First-principles data

Within r²SCAN, a (100)-oriented tetragonal FePdPtV surface (I4̄m2, tetragonal) (5.6 Å film) (remark: doubtful) is found to have a surface energy of 2.4 J/m2.

trigonal CdMgSe₃Zn (P3m1, trigonal) was studied in TASK, where its calculated band gap equals 2.6 eV.

C_{Si} in stannite-type Cu₂SiTe₄Zn (1 in 5) was studied in GW (G₀W₀@r2SCAN) (remark: doubtful), where its calculated widest gap near the Fermi level equals 0.468 eV. Experimentally, undoped Cu2SiTe4Zn (tetragonal, I-42m) has a band gap of 1.47 eV.

Co substituting for Al in LiAlTe2 (I-42d) (1 in 10) was studied in HSE (remark: doubtful: it includes the strain energy of another functional's geometry), where its substitution energy equals 1.9 eV.

rhombohedral O₃SrTi (R3̄, rhombohedral) was studied in GGA-PBEsol, where its calculated smallest direct gap equals 3.732 eV. In the lab, O3SrTi (Pm-3m) shows a smallest direct gap of 3.74 eV (photoelectrolysis quantum efficiency).

Within TM, a (001)-oriented tetragonal HfSbY surface (P4/nmm, tetragonal) (8.1 Å film) is found to have a work function of 2.3 eV.

Within HSE, a (100)-oriented tetragonal LaRuSn₃ surface (I4mm, tetragonal) (9.5 Å film) (remark: doubtful) is found to have a density of states within about 0.2 eV of the Fermi level of 0.452 states/eV per atom.

Chevrel-phase Mo₆S₈Y was studied in r2SCAN+rVV10, where its density of states within about 0.4 eV of the Fermi level equals 0.354 states/eV per atom.

a (112̄0)-oriented rhombohedral Al₄PdSi surface (R3̄m, rhombohedral) (6.3 Å film) was studied in GGA-PBEsol, where its surface energy equals 1.2 J/m2.

Within LDA, orthorhombic C₃Ti₅V (Cmmm, orthorhombic) is found to have a density of states within about 0.4 eV of the Fermi level of 0.676 states/eV per atom.

Within HSE, neutral Ca_{Pt} (13-fold site) in monoclinic B₂Ba₂CaPt₇ (C2/m, monoclinic) (36-atom cell, from the pure elements) (remark: doubtful: it includes the strain energy of another functional's geometry) is found to have a formation energy of 2.3 eV.

Within r²SCAN, a (101̄0)-oriented trigonal IrRu₂Sc₃ surface (P3̄m1, trigonal) (11.7 Å film) is found to have a density of states within about 0.2 eV of the Fermi level of 0.531 states/eV per atom.